Simulation summary

gas-phase DEA reaction SFBr + e⁻ → SF⁻ + Br / PBE0-D3(BJ)//ωB97X-D3(BJ) (remark: not checked against measurements) / thermochemical onset at 0 K 0.22 eV
gas-phase dissociative electron attachment e⁻ + ZrMe(OMe) → Zr(OMe) + CH3⁻ / PBE0-D3(BJ)//ωB97X-D3(BJ) (remark: not checked against measurements; a ground state's spin is unsure) / thermochemical onset at 0 K 3.05 eV
gas-phase dissociative electron attachment e⁻ + Hf(SiMe3)(OMe)3 → Hf(OMe)3 + SiMe3⁻ / PBE0-D3(BJ)//ωB97X-D3(BJ) (remark: not checked against measurements) / thermochemical onset at 0 K 2.00 eV
gas-phase dissociative ionization e⁻ + NiPr → iPr⁺ + N + 2 e⁻, parent molecule: isopropylnitrene / CCSD(T)//ωB97X-D3(BJ) (remark: not checked against measurements) / thermochemical onset at 0 K 10.39 eV
the gas-phase ion-pair formation e⁻ + As2 → As⁺ + As⁻ + e⁻, parent molecule: diarsenic / PBE0-D3(BJ)//ωB97X-D3(BJ) (remark: not checked against measurements; an atom's spin-orbit lowering may be too small) / thermochemical onset at 0 K 12.75 eV
gas-phase ion-pair formation e⁻ + BeMe → Be⁺ + CH3⁻ + e⁻ / ωB97M-V//ωB97X-D3(BJ) (remark: not checked against measurements) / thermochemical onset at 0 K 11.08 eV
gas-phase dissociative ionization e⁻ + SiMe3(tBu) → SiMe3⁺ + tBu + 2 e⁻ / PBE0-D3(BJ)//ωB97X-D3(BJ) (remark: not checked against measurements) / thermochemical onset at 0 K 9.51 eV
the gas-phase dissociative electron attachment e⁻ + SOCl → SO⁻ + Cl / ωB97M-V//ωB97X-D3(BJ) (remark: not checked against measurements) / thermochemical onset at 0 K 1.25 eV